Computed values

Compound	Symmetry	System	Method	Remark	Net moment [μB/atom]
As₆O₁₂Os	R-3	-	optPBE-vdW	-	0.1
Mn₄Sb₃Sn	P-6m2	120° spin spiral	DFT-PBEsol	-	0.0
Ga₄Mn	Im-3m	-	r²SCAN+rVV10	not the ground state	0.2
Mo6Co	R-3m	at 1.5 GPa	DFT-HSE06	-	0.4
CaYFe2O5	P4/mmm	-	OFR2	-	0.8
LuPt2Ni	P4/mmm	-	DFT-r2SCAN	-	0.1
BaCrCuF₆	C2	-	DFT-PBEsol	-	0.3
NiCo2	Fd-3m	on the lattice of RhCo2	DFT-PBEsol	-	1.4
Co₄GaMn₃	I4₁/amd	-	DFT-r2SCAN	-	1.5
CuF₆Rh	C2/m	100% unlike-species pairs, C2/m ordering	DFT (LDA)	-	0.2
Al₄FeMn₃	P4/mmm	under uniaxial strain of -4.5% in the [001] direction	PBEsol+SOC	-	0.8
Fe₂Ga₄Sc	I4/mmm	at 6 GPa	DFT-r2SCAN	-	0.6